First-principles data

crystal & space group & system & method & remark & formation energy [eV/atom] & experiment \\
\hline
Ag2CuSn & Pmn21 & - & DFT (PBEsol) & - & 0.01 & - \\
In2Sc3AlN6 & Cm & - & DFT (PBE) & - & -1.01 & - \\
Na3Cu2F5 & I4/mmm & - & PET-MAD-S 1.6 (machine-learned potential) & - & -2.18 & - \\
ordered SnGe0.5Si0.5CN4 & Pm & - & DFT (LDA) & - & 0.03 & - \\
ordered HfS0.5Se0.5Te & Cm & two-dimensional crystal, 1 layer thick & PBE+D3(BJ) & - & -1.03 & - \\
wurtzite gallium(III) antimonide & P6_3mc & - & DFT (PBE) & - & -0.16 & GaSb (F-43m): formation enthalpy -41.8 kJ/mol (298 K) \\
SnPtS2Se2 & P2/m & two-dimensional crystal, 1 layer thick & DFT (LDA) & doubtful: it includes the strain energy of another functional's geometry & -0.42 & - \\
CdHg2Te3 & Imm2 & - & PET-OMat-S (machine-learned potential) & - & -0.26 & - \\